Simulation summary

ScSeCl (Pmmn, orthorhombic), at the lattice parameters of ScSCl by GGA-PBEsol -> calculated bandgap energy 1.0 eV
Mn7Ru (I4/mmm, tetragonal), at the lattice parameters of V7Ru by r²SCAN -> calculated bandgap energy 0.0 eV